Simulation summary

YPdAl6 (#123) by r2SCAN -> mean Bader atomic volume of yttrium 17.5 Å3, mean Bader atomic volume of palladium 33.7 Å3, mean Bader atomic volume of aluminum 15.8 Å3
SrCr(PO4)2 (#12) by r2SCAN+U -> mean Bader atomic volume of strontium 17.5 Å3, mean Bader atomic volume of chromium 6.7 Å3, mean Bader atomic volume of phosphorus 2.8 Å3, mean Bader atomic volume of oxygen 14.8 Å3
Sc2Mg (#164) by r2SCAN -> mean Bader atomic volume of scandium 20.8 Å3, mean Bader atomic volume of magnesium 28.2 Å3
K8(H6TeO6)(P8O24)·2H2O (#2) by r2SCAN -> mean Bader atomic volume of potassium 20.1 Å3, mean Bader atomic volume of hydrogen 1.8 Å3, mean Bader atomic volume of phosphorus 3.0 Å3, mean Bader atomic volume of tellurium 8.5 Å3, mean Bader atomic volume of oxygen 17.6 Å3
Ti4ZnC2Sb (#187) by r2SCAN -> mean Bader atomic volume of titanium 9.9 Å3, mean Bader atomic volume of zinc 22.4 Å3, mean Bader atomic volume of carbon 13.7 Å3, mean Bader atomic volume of antimony 25.0 Å3
Sc2WAl3 (P63/mmc) by r2SCAN -> mean Bader atomic volume of scandium 12.1 Å3, mean Bader atomic volume of tungsten 37.2 Å3, mean Bader atomic volume of aluminum 15.9 Å3
MgRhIrO6 (#163) by r2SCAN -> mean Bader atomic volume of magnesium 4.2 Å3, mean Bader atomic volume of rhodium 10.9 Å3, mean Bader atomic volume of iridium 10.8 Å3, mean Bader atomic volume of oxygen 10.9 Å3
Pd4In3Sn (Im-3m) by r2SCAN -> mean Bader atomic volume of palladium 18.4 Å3, mean Bader atomic volume of indium 16.5 Å3, mean Bader atomic volume of tin 18.1 Å3
LaAgAl3 (#119) by r2SCAN -> mean Bader atomic volume of lanthanum 23.7 Å3, mean Bader atomic volume of silver 26.1 Å3, mean Bader atomic volume of aluminum 18.7 Å3
RhPt2Zn (P4/mmm) by r2SCAN -> mean Bader atomic volume of rhodium 14.5 Å3, mean Bader atomic volume of platinum 16.6 Å3, mean Bader atomic volume of zinc 9.8 Å3
Sc5Ge3 (#193) by r2SCAN -> mean Bader atomic volume of scandium 13.2 Å3, mean Bader atomic volume of germanium 31.0 Å3
CsRbAs (#51) by r2SCAN+rVV10 -> mean Bader atomic volume of cesium 44.0 Å3, mean Bader atomic volume of rubidium 34.5 Å3, mean Bader atomic volume of arsenic 49.8 Å3
Co6ZnIn5 (#65) by r2SCAN -> mean Bader atomic volume of cobalt 13.8 Å3, mean Bader atomic volume of zinc 12.9 Å3, mean Bader atomic volume of indium 16.4 Å3
NdMn3V4O12 (#148) by r2SCAN+U -> mean Bader atomic volume of neodymium 14.9 Å3, mean Bader atomic volume of manganese 9.3 Å3, mean Bader atomic volume of vanadium 7.4 Å3, mean Bader atomic volume of oxygen 11.3 Å3
hcp Ho by r2SCAN -> mean Bader atomic volume of holmium 31.6 Å3
Ti5PdPt4 (P4/mmm) by r2SCAN -> mean Bader atomic volume of titanium 10.0 Å3, mean Bader atomic volume of palladium 19.9 Å3, mean Bader atomic volume of platinum 21.0 Å3